{"compound": "Ca2La3Nb3O14", "space_group": "P1, triclinic", "method": "Meep, on r2SCAN with the gap of HSE06", "wire-grid polarizer extinction ratio at 193 nm [dB]": 41.9, "wire grid polarizer transmission (193 nm) [%]": 26}
{"compound": "LiMo3N4", "space_group": "Pc, monoclinic", "method": "DFT (r2SCAN)", "bulk elastic modulus [GPa]": 269}
{"compound": "CaNd3Te4", "space_group": "R-3m, rhombohedral", "method": "r2SCAN, for the best-conducting or the mean polarisation", "remark": "above a zero of ε1 at 0.79 eV that is too damped to count", "first plasmon energy Ep (best-conducting or mean polarisation) [eV]": 14.17}
{"compound": "LaMnBiO", "space_group": "P4/nmm, tetragonal", "system": "temperature: 300", "method": "DFT (r2SCAN)", "remark": "without scattering by spins", "maximum directional lattice thermal conductivity at 300 K from the Boltzmann transport equation with r2SCAN [W/m·K]": 5.29, "average lattice thermal conductivity κL at 300 K without isotope scattering (Boltzmann transport equation, r2SCAN) [W/m·K]": 4.48, "aa component of the lattice thermal conductivity tensor at 300 K (BTE with r2SCAN force constants) [W/m·K]": 5.29, "r2SCAN lattice thermal conductivity κL in the b direction at 300 K from the phonon Boltzmann equation [W/m·K]": 5.29, "lattice thermal conductivity along the c axis at 300 K (BTE, r2SCAN) [W/m·K]": 2.84}
{"compound": "MgNbB4", "space_group": "Pmma, orthorhombic", "method": "isotropic Eliashberg theory in r2SCAN", "superconducting critical temperature Tc (isotropic Migdal–Eliashberg, r2SCAN, with any spin–orbit coupling correction) [K]": 0.0}
{"compound": "LaLuWB6", "space_group": "Pbam, orthorhombic", "system": "(130) slab", "method": "DFT (r2SCAN)", "E_vac − EF [eV]": 3.2}
{"compound": "InGaSe2", "space_group": "P63mc, hexagonal", "system": "(10-13) slab", "method": "r2SCAN+rVV10", "remark": "may be polar", "E_surf [J m-2]": 0.7}
{"compound": "Na5Al(PO4)2F2", "space_group": "P-3", "method": "an optimally tuned hybrid (PBE-based)", "computed direct–fundamental bandgap difference (optimally tuned hybrid functional) [eV]": 0.00, "tuned fraction of short-range exact exchange [%]": 43.2, "Wannier function spread (tuning orbital) [Å²]": 3.16}
{"compound": "chalcopyrite ZnGeAs2", "system": "(102) slab", "method": "r2SCAN+rVV10", "E_surf [J m-2]": 0.9}
{"compound": "CaCu2Si2", "space_group": "I4/mmm, tetragonal", "system": "spin-orbit: if heavy", "method": "DFT (r2SCAN)", "r2SCAN resistivity of a square wire of width 8 nm at 300 K, including any spin-orbit correction [uOhm cm]": 17.4}
{"compound": "BaB3C12N3H", "space_group": "P-6", "method": "DFT (r2SCAN)", "bulk elastic modulus [GPa]": 129}
{"compound": "Rb2Si4O9", "space_group": "P-1", "method": "DFT (r2SCAN)", "V/N [A^3/atom]": 17}